First-principles data

When a neutral Al-on-Sc antisite (site 2 of 2) in Sc3AlN4 (space group C2/m) (32-atom cell, from the pure elements) is calculated with r²SCAN+D3(BJ) (remark: doubtful: it includes the strain energy of another functional's geometry), the formation energy is 2.22 eV.

We ran DFT (PBEsol) on a neutral vacant arsenic site (Va_As) in BaZnAsF (space group P4/nmm) (32-atom cell, chemical potentials of the pure elements) (remark: doubtful) and found that its formation energy is 2.41 eV.

When a neutral H interstitial in NaGaO2 (space group R-3m) (28-atom cell, from the pure elements) is calculated with AM05 (remark: doubtful: it includes the strain energy of another functional's geometry), the formation energy is 2.71 eV.

We ran DFT (PBE) on a neutral vacant aluminum site (Va_Al) (site 2 of 2) in GaAl2N3 (space group P3m1) (+2% biaxial strain in the (0001) plane (cubic {111}), 24-atom supercell, referenced to the pure elements) and found that its formation energy is 8.69 eV.